Zr substituting for one Al atom in the outermost atomic layer of Al-terminated RuAl(100) by r2SCAN+rVV10 on rescaled rev-vdW-DF2 geometries (remark: the same calculation in rev-vdW-DF2 missed its lab check on pure metals) => E_sub (Zr replacing Al, solid Zr and Al as references) -0.05 eV, energy of the impurity at this site relative to the same kind of site 5.8 Å deep (negative means more stable here) 0.02 eV
Zn in place of one Ir atom 2.2 Å below the stepped Ir(211) surface by rev-vdW-DF2 (remark: this method missed its lab check on pure metals) => E_sub (Zn replacing Ir, solid Zn and Ir as references) -0.38 eV, energy of the impurity at this site relative to the same kind of site 4.6 Å deep (negative means more stable here) -0.51 eV
titanium incorporated at one Si lattice site 3.0 Å beneath the NiSi₂(111) surface (Si-terminated) by BEEF-vdW on rescaled rev-vdW-DF2 geometries (remark: the same calculation in rev-vdW-DF2 missed its lab check on pure metals) => E_sub (Ti replacing Si, solid Ti and Si as references) -0.72 eV, energy of the impurity at this site relative to the same kind of site 4.6 Å deep (negative means more stable here) -0.21 eV
one arsenic atom incorporated on the silicon sublattice of CoSi at 0.6 Å below the Co/Si-terminated (100) face by r2SCAN+rVV10 on rescaled rev-vdW-DF2 geometries (remark: the same calculation in rev-vdW-DF2 missed its lab check on pure metals; the slab may have a lower magnetic state; the clean slab may be magnetic) => ΔE_sub (As from AsH₃(g) − 3/2 H₂(g), Si to Si(s)) -0.02 eV
substitutional Ta at the Ti site 1.0 Å below the Si-terminated C54-TiSi₂(111) surface, axes a < b < c by RPBE on rescaled rev-vdW-DF2 geometries (remark: the same calculation in rev-vdW-DF2 missed its lab check on pure metals; the clean surface is partly reconstructed) => E_sub (Ta replacing Ti, solid Ta and Ti as references) 0.41 eV, energy of the impurity at this site relative to the same kind of site 4.7 Å deep (negative means more stable here) 0.17 eV
Cu at an Nb site in a-Ni₆₀Nb₄₀, mean over sites by RPBE on r2SCAN geometries (remark: not checked against measurements; a learned potential made the glass; only 2 sites gave a value) => E_sub with μ_Cu and μ_Nb set to the bulk elements 0.61 eV
Ti_Si in RhSi(011) (MnP type, Si termination, depth 4.2 Å), axes b < a < c by BEEF-vdW on rescaled rev-vdW-DF2 geometries (remark: the same calculation in rev-vdW-DF2 missed its lab check on pure metals) => E_sub (Ti replacing Si, solid Ti and Si as references) 1.08 eV
S_Mo defect 1.5 Å beneath the Si-terminated (110) surface of Mo₃Si, S relaxes off the site by r2SCAN+rVV10 on rescaled rev-vdW-DF2 geometries (remark: the same calculation in rev-vdW-DF2 missed its lab check on pure metals) => substitution energy of S for Mo (S referenced to gas-phase H₂S minus H₂, Mo to solid Mo) 0.63 eV, energy of the impurity at this site relative to the same kind of site 4.1 Å deep (negative means more stable here) -1.32 eV
one Ag dopant at a first-layer Cu lattice site of the Cu(100) slab by rev-vdW-DF2 (remark: this method missed its lab check on pure metals) => E_sub (Ag replacing Cu, solid Ag and Cu as references) -0.14 eV, energy of the impurity at this site relative to the same kind of site 5.4 Å deep (negative means more stable here) -0.55 eV
In substituting for one Al atom in the outermost atomic layer of Al-terminated Al₃Ti(110) by RPBE on rescaled rev-vdW-DF2 geometries (remark: the same calculation in rev-vdW-DF2 missed its lab check on pure metals) => ΔE_sub (In from InH₃(g) − 3/2 H₂(g), Al to Al(s)) -1.73 eV, energy of the impurity at this site relative to the same kind of site 5.4 Å deep (negative means more stable here) -0.87 eV
Ge occupying a single Si vacancy 0.6 Å below the δ-Ni₂Si(100) surface with Ni termination, axes b < a < c by rev-vdW-DF2 (remark: this method missed its lab check on pure metals; the clean slab may be magnetic) => E_sub (Ge replacing Si, solid Ge and Si as references) 0.20 eV
Si in place of one Ru atom 4.2 Å below the Ru/Si-terminated CsCl-type RuSi(110) surface by BEEF-vdW on rescaled rev-vdW-DF2 geometries (remark: the same calculation in rev-vdW-DF2 missed its lab check on pure metals) => E_sub (Si replacing Ru, solid Si and Ru as references) 3.47 eV